Within r²SCAN+rVV10, a (110) slab of BiGa$_2$As (P$\bar{4}$m2) is found to have an E$_{surf}$ of 0.67 J/m².

Within r2SCAN, the (2-1-13) surface of Ca3SiN3 (R-3) (remark: perhaps lowered by a distortion) is found to have an E$_{surf}$ of 1.08 J/m².

Within r2SCAN, a (001) slab of WTiB$_2$ (Amm2) is found to have an E$_{surf}$ of 3.79 J/m².

Within r2SCAN, a (110) slab of SnBeAsP (Cc) (remark: may be polar) is found to have an E$_{surf}$ of 0.98 J/m².

A (010) slab of VO$_5$As (Cc) was studied in r2SCAN, where its E$_{surf}$ equals 0.83 J/m².

Within r²SCAN+U, a (111) slab of double perovskite MoMnBa$_2$O$_6$ is found to have an E$_{surf}$ of 1.02 J/m².

A (110) slab of Al$_4$Fe$_3$Mn (P4/mmm) was studied in r2SCAN, where its E$_{surf}$ equals 1.83 J/m².

The (221) surface of Nb2CuSi2 (P4/mbm) was studied in r2SCAN, where its E$_{surf}$ equals 1.80 J/m².

A (010) slab of double perovskite TiZnGd$_2$O$_6$ was studied in r2SCAN, where its E$_{surf}$ equals 1.26 J/m².

Within r²SCAN+rVV10, a (01$\bar{1}$2) slab of Ag$_6$CaGe$_2$ (P$\bar{3}$m1) is found to have an E$_{surf}$ of 1.12 J/m².

Within r2SCAN, a (311) slab of In$_2$Y$_6$N (Fm$\bar{3}$m) is found to have an E$_{surf}$ of 1.16 J/m².

A (210) slab of CaSe (F$\bar{4}$3m) was studied in r²SCAN+rVV10, where its E$_{surf}$ equals 0.70 J/m².

A (310) slab of Sn$_2$MnO$_6$ (Pbcn) was studied in r2SCAN, where its E$_{surf}$ equals 1.40 J/m².

Within r²SCAN+rVV10, the (111) surface of Hg8Bi (P-1) is found to have an E$_{surf}$ of 0.42 J/m².

Within r²SCAN+rVV10, a (110) slab of Cu$_8$Si (I4/mmm) is found to have an E$_{surf}$ of 1.95 J/m².

The (001) surface of ScHfSi2 (Amm2) was studied in r2SCAN, where its E$_{surf}$ equals 1.68 J/m².

A (111) slab of LaAsTe (Pnma) was studied in r²SCAN+rVV10, where its E$_{surf}$ equals 0.81 J/m².

A (112) slab of In$_2$Pt$_8$As (P4/mmm) was studied in r2SCAN, where its E$_{surf}$ equals 1.46 J/m².

A (112) slab of Pd$_2$CaO$_4$ (I4$_1$/a) was studied in r2SCAN, where its E$_{surf}$ equals 1.33 J/m².

Within r²SCAN+rVV10, a (112) slab of Li$_2$GeTe$_3$ (Cmc2$_1$) is found to have an E$_{surf}$ of 0.37 J/m².

Within r2SCAN, a (01$\bar{1}$2) slab of Co$_9$Lu$_2$Ca (R$\bar{3}$m) is found to have an E$_{surf}$ of 1.84 J/m².

Within r²SCAN+rVV10, a (001) slab of CdBaSe$_2$ (Pnma) is found to have an E$_{surf}$ of 0.64 J/m².

The (010) surface of Cu2ZnSnSeS3 (Cm) was studied in r2SCAN, where its E$_{surf}$ equals 0.47 J/m².

A (10$\bar{1}$1) slab of Mg$_5$BaAs$_4$ (P$\bar{3}$m1) was studied in r²SCAN+rVV10, where its E$_{surf}$ equals 0.72 J/m².

Within r2SCAN, a (111) slab of NiZr$_2$Si (Amm2) is found to have an E$_{surf}$ of 1.73 J/m².

A (001) slab of Ti$_5$HfC$_3$ (C2/m) was studied in r2SCAN, where its E$_{surf}$ equals 2.53 J/m².

Within r²SCAN+rVV10, a (331) slab of HgRb$_2$AsI$_6$ (Fm$\bar{3}$m) is found to have an E$_{surf}$ of 0.20 J/m².

A (100) slab of In$_5$TlS$_6$ (P2$_1$/m) was studied in r²SCAN+rVV10 (remark: perhaps lowered by a distortion), where its E$_{surf}$ equals 0.50 J/m².

Within r2SCAN, the (10-11) surface of MnAs2O6 (P-31m) is found to have an E$_{surf}$ of 0.95 J/m².

A (31$\bar{2}$) slab of TiMg$_2$O$_4$ (C2/m) was studied in r2SCAN, where its E$_{surf}$ equals 1.01 J/m².

Within r²SCAN+rVV10, the (11-20) surface of Ba3Sr3Sb2N2 (P63/mmc) is found to have an E$_{surf}$ of 0.72 J/m².

The (110) surface of SrMg5Al2 (Immm) was studied in r2SCAN, where its E$_{surf}$ equals 0.81 J/m².